ωB97M-V//r2SCAN+rVV10 predicts that adsorbed BH3 on a bare monoclinic ZrO2 (-111) surface (molecular adsorption, coverage 0.75 nm⁻²) (remark: not checked against measurements; counts from the monomer, though the vapour can be largely dimers) has an adsorption energy E_ads (negative = exothermic) of -2.30 eV.
RPA+rSE@PBEsol//r2SCAN+rVV10 gives pyridine adsorbed on Si0.5Ge0.5(100)-(2×1), with one H on each dimer atom (molecular adsorption, coverage 0.82 nm⁻²) (remark: not checked against measurements; one random arrangement of the alloy) an adsorption energy E_ads (negative = exothermic) of -0.33 eV.
rev-vdW-DF2 predicts that RuF5 adsorption on Ru/Si-terminated CsCl-type RuSi(110) (remark: this method missed its lab check; some starts fell apart, so it may be short-lived) has an E_ads (negative if bound) of -4.15 eV and a formation energy, ΔE_form, using solid Ru, HF gas and H2 gas as references of 0.25 eV.
HSE06-D3//r2SCAN+rVV10 gives NH2 adsorbate on a clean bixbyite Y2O3(111) slab (molecular adsorption, coverage 0.52 nm⁻²) (remark: not checked against measurements) an adsorption energy E_ads (negative = exothermic) of -0.97 eV.
rev-vdW-DF2//r2SCAN+rVV10 predicts that hexafluoroacetylacetone (enol) adsorbed on bare α-quartz SiO2(0001), closed by siloxane bridges (molecular adsorption, coverage 0.70 nm⁻²) (remark: not checked against measurements) has an adsorption energy E_ads (negative = exothermic) of -0.45 eV.
optB88-vdW//rev-vdW-DF2 gives adsorbed F atom on Si-precovered Mo(110), Si precoverage 14.3 × 10¹⁴ cm⁻² (slab area 1.12 × 10⁻¹⁴ cm² per cell) (remark: the same calculation in rev-vdW-DF2 missed its lab check on clean surfaces) an E_ads (negative if bound) of -5.11 eV and a change in adsorption energy relative to the clean surface (positive = weaker binding) of 0.06 eV.
r2SCAN+rVV10 predicts that SiMe3(NHSiMe3) adsorbed on 4H-SiC(0001), with one H on each top Si atom (molecular adsorption, coverage 0.64 nm⁻²) (remark: not checked against measurements) has an adsorption energy E_ads (negative = exothermic) of -0.40 eV.
optB88-vdW//rev-vdW-DF2 predicts that CH3Cl adsorbed on Co/Si-terminated CoSi2(110) (remark: the same calculation in rev-vdW-DF2 missed its lab check) has an E_ads (negative if bound) of -0.60 eV and an E_form (ref. CH4(g), HCl(g), H2(g)) of 0.23 eV.
optB88-vdW//rev-vdW-DF2 predicts that CH3CH2CH2CH3 adsorbed on the Si-terminated HfSi(210) surface (b < c < a) (remark: the same calculation in rev-vdW-DF2 missed its lab check) has an E_ads (negative if bound) of -0.61 eV and an energy of formation from CH4(g) and H2(g) of 1.34 eV.
HSE06-D3//r2SCAN+rVV10 gives HF adsorbed on H-terminated Ge(110), with one H on each top Ge atom (molecular adsorption, coverage 0.74 nm⁻²) (remark: not checked against measurements) an adsorption energy E_ads (negative = exothermic) of -0.14 eV.
RPBE predicts that atomic S adsorbed on bare Cu(111) (coverage 1.14 per nm²) (remark: the same calculation in r2SCAN+rVV10 missed its lab check) has an adsorption energy E_ads (negative = exothermic) of -4.04 eV.
ωB97M-V//r2SCAN+rVV10 gives BuSH adsorbed on Si(100)-(2×1), with one OH and one H on each dimer, and every OH on the same side of the row (molecular adsorption, coverage 0.85 nm⁻²) (remark: not checked against measurements) an adsorption energy E_ads (negative = exothermic) of -0.65 eV.
RPBE-D3//r2SCAN+rVV10 gives the Cl adatom on GaN(0001) with 0.75 ML NH2 and 0.25 ML NH3 (per top-layer Ga atom) (0.95/nm² coverage) (remark: not checked against measurements; the slab has an unscreened polarization field) an adsorption energy E_ads (negative = exothermic) of -1.29 eV and an adsorption energy relative to ½ Cl2 of 0.01 eV.
r2SCAN+rVV10 gives Hf(OiPr)4 adsorbed on β-Si3N4(0001) with 6.0 NH2 and 6.0 NH per nm² (molecular adsorption, coverage 0.67 nm⁻²) (remark: not checked against measurements; counts from the monomer, though the vapour can be largely dimers) an adsorption energy E_ads (negative = exothermic) of -1.47 eV.
RPBE//rev-vdW-DF2 predicts that N2H4* on Ru(0001) at an EtCp precoverage of 1.3 nm⁻² (slab area 1.59 × 10⁻¹⁴ cm² per cell) (remark: the same calculation in rev-vdW-DF2 missed its lab check on clean surfaces) has an E_ads (negative if bound) of -0.51 eV.
RPA+rSE@PBEsol//r2SCAN+rVV10 predicts that the SiH4 + chlorinated monoclinic HfO2(-111) system with 2.3 terminal and 6.9 bridging Cl per nm² (molecular adsorption, coverage 0.76 nm⁻²) (remark: not checked against measurements) has an adsorption energy E_ads (negative = exothermic) of -0.19 eV.
r2SCAN+rVV10 predicts that atomic O adsorbed on fluorinated anatase TiO2(101), with 5.2 terminal F and 5.2 bridging F per nm² (0.86/nm² coverage) (remark: not checked against measurements) has an adsorption energy E_ads (negative = exothermic) of -1.68 eV and an adsorption energy relative to ½ O2 of 1.16 eV.
HSE06-D3//r2SCAN+rVV10 predicts that ZrCl4 on fluorinated α-Al2O3(0001), bridging F density 15.3 × 10¹⁴ cm⁻² (molecular adsorption, coverage 0.73 nm⁻²) (remark: not checked against measurements) has an adsorption energy E_ads (negative = exothermic) of -0.55 eV.
RPBE//rev-vdW-DF2 predicts that atomic Cl adsorbed on Ni/Si-terminated NiSi(111) precovered with 1.9 (Cp) per nm² (slab area 1.54 × 10⁻¹⁴ cm² per cell) (remark: the same calculation in rev-vdW-DF2 missed its lab check on clean surfaces) has an E_ads (negative if bound) of -3.54 eV.
rev-vdW-DF2//r2SCAN+rVV10 gives HfCl4 adsorbed on bare AlN(10-10) (coverage 1.08 per nm², intact) (remark: not checked against measurements) an adsorption energy E_ads (negative = exothermic) of -4.70 eV.
r2SCAN+rVV10 predicts that pyrrole adsorbed on bare Co(0001) (coverage 1.19 per nm², intact) (remark: this method missed its lab check) has an adsorption energy E_ads (negative = exothermic) of -1.41 eV.
ωB97M-V//r2SCAN+rVV10 gives ZnCl2 adsorbate on a clean bixbyite In2O3(111) slab (molecular adsorption, coverage 0.56 nm⁻²) (remark: not checked against measurements) an adsorption energy E_ads (negative = exothermic) of -2.35 eV.
rev-vdW-DF2//r2SCAN+rVV10 gives the ClF3/β-Ga2O3(010) adsorption system, bare surface (molecular adsorption, coverage 0.73 nm⁻²) (remark: not checked against measurements; the surface is metastable, as it has a lower form; at best metastable, as a reacted form is lower in r2SCAN+rVV10) an adsorption energy E_ads (negative = exothermic) of -1.10 eV.
rev-vdW-DF2 gives SiI3OC(CH3)(CHC(CH3)(O)) adsorbate on the Si-terminated (111) surface of NiSi2 (remark: this method missed its lab check; a lower, chelated state may have been missed) an E_ads (negative if bound) of -1.96 eV and a formation energy against CH4(g), H2O(g), SiH4(g), HI(g) and H2(g) of 0.95 eV.